Computed values

CaAl2Se4 (Cccm) / r²SCAN and r²SCAN+rVV10 / static dielectric constant 10.5
Ba2BiInS5 (Cmc21) / r²SCAN and r²SCAN+rVV10 / static dielectric constant 23.5
Cd3BeS4 (P-43m) / r²SCAN / static dielectric constant 9.0
NiMnV4O12 (C2) / r²SCAN+U and HSE06 / static dielectric constant 8.7
Sr3SiO5 (I4/mcm) / r²SCAN / static dielectric constant 18.9
hexagonal YGaO3 (P63cm) / r²SCAN / static dielectric constant 12.4
AgC3N2H6S (P-1) / r²SCAN and r²SCAN+rVV10 / static dielectric constant 4.6
BiMg2O2(PO4) (Cmcm) / r²SCAN / static dielectric constant 15.1
SrCa3Sn4O12 (Pm) / r²SCAN / static dielectric constant 16.2
α-beryllium dichloride (Ibam) / r²SCAN and r²SCAN+rVV10 / static dielectric constant 3.6
aravaipaite (Pb3AlF9·H2O) (P-1) / r²SCAN / static dielectric constant 26.2
TiS2 (titanium disulphide) (R-3m) / r²SCAN and r²SCAN+rVV10 / static dielectric constant 86.0 [experiment: TiS2 (P-3m1): static permittivity 80.1 (in the basal plane, lattice plus electronic part, without free carriers, infrared reflectivity)]